Computed values

Q: What does HSE06 give for VTcSe$_4$ (vanadium technetium selenide) (Cm, no. 8)?
A: The calculated lowest direct bandgap is 0.23 eV and the calculated band gap with SOC is 0.00 eV.

Task: estimate the r2SCAN+rVV10 result for CaBiF$_6$ (calcium bismuth fluoride) (C2/m, no. 12) (remark: elastically unstable).
Answer: mass density 4.82 g/cm3

Task: estimate the HSE06 result for Bi25FeO39 (P1).
Answer: largest unsigned sphere-projected magnetic moment among iron sites 3.79 μB and largest unsigned sphere-projected magnetic moment among oxygen sites 0.17 μB

Task: estimate the r2SCAN result for the Ca-Pd-In compound CaPd$_2$In (P6$_3$/mmc, no. 194) (remark: metallic, and in good metals electrons carry most of the heat).
Answer: Pugh's ratio B/G 2.21, P-wave velocity V$_P$ 3.88 km s⁻¹, S-wave velocity V$_S$ 2.06 km s⁻¹, Debye sound velocity v$_D$ 2.30 km s⁻¹, Debye temp. 250 K and κ$_L$,min 0.59 W/(m K)